Calculated properties

Formula; Symmetry; System; Functional; Remark; Result
orthorhombic Ga₄As₃Bi; Pmm2, no. 25; 8 GPa; GGA-PBEsol; -; density of states within about 0.2 eV of the Fermi level 0.014 states/eV per atom
tetragonal zinc tin antimonide; I-42d, no. 122; biaxial ε_∥ = +2.4%, (001) plane; GGA-PBEsol; -; volume 31.8 Å³ per atom
CuAu-I Ga₀.₅Al₀.₅As; -; biaxial ε_∥ = +2%, (001) plane; SCAN; -; computed smallest direct gap 1.141 eV
MnVS2Se2; P-6m2; -; PBE+D3(BJ); not the ground state; "density of states within about 0.2 eV of the Fermi level 0.592 states/eV per atom; spin polarisation near the Fermi level 38.09 %; largest spin moment on one atom 1.261 μB"
triclinic Sr₂Mn₂Zn₅F₁₈; P-1, no. 2; -; r²SCAN; -; largest spin moment on one atom 4.620 μB
orthorhombic GaB₃N₂As₂; Pmm2, no. 25; -; DFT-LDA; -; volume 13.2 Å³ per atom
tetragonal AlZr₂NbO₈; I-4, no. 82; -3% strain along the [001] axis, no transverse cell relaxation; GGA-PBEsol; doubtful; hole mass (harmonic mean over directions) 1.532 m_e
monoclinic Hf₃SiO₈; P2/m, no. 10; -; GGA-PBEsol; doubtful; "mean distance to the nearest neighbour 1.946 Å; lattice constant c 9.350 Å; mean distance from the Hf site to its 6 nearest neighbours 2.063 Å"